{"compound": "Ta3N5", "space_group": "Cmcm", "system": "vanadium (V, which isn't a vacancy) on Ta's site, on the 8f site with 6 N neighbours at a mean 2.09 Å", "method": "HSE06", "distance between V and its nearest neighbor N in the +4 charge state [angstrom]": 1.79, "V dopant offset from the lattice site at q = +4 [angstrom]": 0.37, "distance between V and its nearest neighbor N in the 0 charge state [angstrom]": 1.72, "V dopant offset from the lattice site at q = 0 [angstrom]": 0.18, "distance between V and its nearest neighbor N in the -1 charge state [angstrom]": 1.86, "V dopant offset from the lattice site at q = -1 [angstrom]": 0.13}